Formula; Space group; Method; Remark; Result
In2MnI8; C2/m, no. 12; r2SCAN+U+rVV10; -; "first-neighbor distance r(In–I) 2.68 angstrom; first-neighbor distance r(Mn–I) 2.91 angstrom"
YLaTe6; Amm2, no. 38; r2SCAN+rVV10; metallic, and in good metals electrons carry most of the heat; "Pugh ratio (K/G) 1.80; longitudinal speed of sound 3.42 km/s; transverse sound velocity 1.93 km/s; average sound velocity 2.15 km/s; Debye temperature TD 203 K; theoretical minimum κL 0.41 W m-1 K-1"
Li2Ag2ZnF6; C2/m; r2SCAN meta-GGA; -; "ΔE_hull 30 meV/atom; cohesive energy 3.68 eV atom⁻¹; D_calc 5.16 g/cm3"
PaScBa2O6; Fm-3m, no. 225; r2SCAN meta-GGA; -; "Bader volume averaged over Ba sites 23.5 Å³; Bader volume averaged over Sc sites 8.3 Å³; Bader volume averaged over Pa sites 14.9 Å³; Bader volume averaged over O sites 14.4 Å³"
Li2CsBr3; Immm, no. 71; r2SCAN+rVV10; -; "m*h,b 0.71 m₀; hole eff. mass (a direction) 1.4 m₀; c-axis hole mass mh,c 2.5 m₀"
Pd3MnO8; R-3m, no. 166; r2SCAN meta-GGA; -; "average net Bader charge per Mn atom 1.96 e; average net Bader charge per Pd atom 1.48 e; average net Bader charge per O atom -0.80 e"
GeSi7O16; P3121, no. 152; r2SCAN meta-GGA; -; "m*_DOS (electrons) 0.57 m₀; conduction band effective density of states Nc at room temperature 1.1e+19 per cm³; energy separation to the next conduction band 1.01 eV; effective hole mass 15 m₀; hole density-of-states effective mass 12 m₀; effective density of states for holes at room temperature 1.1e+21 per cm³"
C15H9F5N2O2SSe; P-1; r2SCAN+rVV10; -; average volume per atom 10.8 A^3/atom
NbPCl10; P-1, no. 2; r2SCAN+rVV10; -; "mh* (6° from b) 2.6 m₀; hole mass 6° off the bc-plane normal 6.7 m₀; effective mass of holes along c* 21 m₀"
Al2Co; P4/mmm, no. 123; r2SCAN meta-GGA; -; "shear modulus of elasticity 82.1 GPa; elastic modulus 205 GPa; Poisson coefficient 0.25; D_calc 4.27 g/cm3; bulk modulus B 133 GPa; universal anisotropy index (5G_V/GR + KV/KR − 6) 0.93"
Al9Co2La; I41/amd, no. 141; r2SCAN meta-GGA; -; calculated energy gap 0.00 eV
SnGaIn; I4mm, no. 107; r2SCAN meta-GGA; -; "unscreened plasma energy of the conduction electrons 9.60 eV; unscreened plasma energy (minimum over polarisation directions) 7.85 eV; energy of the lowest-lying plasmon 12.48 eV; plasmonic figure of merit −ε′/ε″ at 633 nm 2.3; fraction of incident sunlight absorbed by an opaque specimen 11 %; luminous transmittance T_lum for a 10 nm thin film 11 %"
LiTl2SrI5; Cmc21; r2SCAN+rVV10; -; ΔHf -1.27 eV atom⁻¹
GaPt9V2; P4/mmm, no. 123; r2SCAN meta-GGA; -; "second-order elastic constant C11 354 GPa; second-order elastic constant C12 200 GPa; second-order elastic constant C13 196 GPa; second-order elastic constant C33 347 GPa; second-order elastic constant C44 106 GPa; second-order elastic constant C66 123 GPa"
AlAuPt2; P4/mmm, no. 123; r2SCAN meta-GGA; -; "first-neighbor distance r(Pt–Al) 2.58 angstrom; closest Au–Au contact distance 2.88 angstrom"
VTa2O6; C2/m, no. 12; GW (G₀W₀@r2SCAN); -; "calculated smallest direct band-gap energy Eg,dir 2.47 eV; calculated band gap including spin-orbit coupling 2.36 eV; quasiparticle weight at the valence band maximum 0.67; quasiparticle renormalization factor Z at the CBM 0.77"
Au2Rb2TeSe; Amm2, no. 38; HSE06 hybrid DFT; -; "calculated smallest direct band-gap energy Eg,dir 2.84 eV; calculated band gap including spin-orbit coupling 2.41 eV; calculated spin-orbit-corrected direct band-gap energy 2.73 eV"
CoSr3NaO6; R-3c, no. 167; r2SCAN+U; -; "me* (∥ ab) 6.1 m₀; electron effective mass along the c axis 6.1 m₀"
manganese chromate; Cmcm, no. 63; r2SCAN+U; -; "shear modulus of elasticity 39.6 GPa; elastic modulus 98.2 GPa; Poisson coefficient 0.24; D_calc 3.74 g/cm3; bulk modulus B 57.0 GPa; universal anisotropy index (5G_V/GR + KV/KR − 6) 0.48"
Al8Cr4Ce; I4/mmm, no. 139; r2SCAN meta-GGA; -; "d(log moment)/d(log volume) 1.04; bulk modulus B 88.8 GPa"
SnV6Sb; Pm-3, no. 200; r2SCAN meta-GGA; -; "unscreened plasma energy of the conduction electrons 2.95 eV; energy of the lowest-lying plasmon 19.60 eV; plasmonic figure of merit −ε′/ε″ at 633 nm 0.10; fraction of incident sunlight absorbed by an opaque specimen 38 %; luminous transmittance T_lum for a 10 nm thin film 15 %; mean interband ε″ (800–2500 nm) 44"
Ir3WY2; P63/mmc, no. 194; r2SCAN meta-GGA; -; "second-order elastic constant C11 336 GPa; second-order elastic constant C12 119 GPa; second-order elastic constant C13 140 GPa; second-order elastic constant C33 362 GPa; second-order elastic constant C44 55.1 GPa"
AgSc3S; Pnma, no. 62; r2SCAN meta-GGA; -; "N_3d(EF) of Sc in states/(eV·Sc atom) 0.80; N_4d(EF) of Ag in states/(eV·Ag atom) 0.047; N_3p(EF) of S in states/(eV·S atom) 0.035"
Ta3ZnMg4N8; R-3m, no. 166; r2SCAN meta-GGA; -; "first-neighbor distance r(Ta–N) 2.11 angstrom; first-neighbor distance r(Mg–N) 2.17 angstrom; first-neighbor distance r(Zn–N) 2.20 angstrom"